First-principles data

Within rev-vdW-DF2, the band of the antisymmetric Hf-Cl stretch of Cl bonded to Hf (one mode per cell) at the reacting site after the step Zn-O-H* + HfCl4 → Zn-O-HfCl3* + HCl (earlier: ZnMe2 binds at O-H and loses Me as CH4, then H2O replaces the grafted group's Me with OH, releasing CH4) on α-cristobalite SiO₂(101) surface with 4.9 single silanol groups per nm² (supercell cross-section 1.6 nm²) (remark: not checked against measurements; the product may have lower forms; less sure, as it couples to atoms that were held) is found to have an IR band intensity per simulation cell (electric field along the surface normal) of 52 km/mol.